Calculated properties

crystal & space group & functional & result \\
\hline
RbCmSe$_{4}$ & P4/nbm & r²SCAN+rVV10 & largest sphere-integrated spin magnetic moment 6.80 μB \\
RuSbO4 & I4_1md, no. 109 & HSE06 & theoretical band-gap energy 1.38 eV \\
C$_{15}$H$_{10}$ClNO$_{2}$ & P$\bar{1}$ & r²SCAN+rVV10 & second-order elastic constant C$_{24}$ -1.2 GPa; second-order elastic constant C$_{25}$ 0.2 GPa; second-order elastic constant C$_{26}$ -1.9 GPa; second-order elastic constant C$_{34}$ 1.6 GPa; second-order elastic constant C$_{35}$ -2.4 GPa; second-order elastic constant C$_{36}$ 0.3 GPa \\
MgNa$_{3}$HP$_{2}$O$_{8}$ & P$\bar{1}$ & r²SCAN shifted to the HSE06 gap & refractive index at 589 nm at 30° to the c axis 1.55; 589 nm refractive index along an indicatrix axis inclined at 35° to b 1.56; refractive index at 589 nm for light polarized at 47° to a 1.59 \\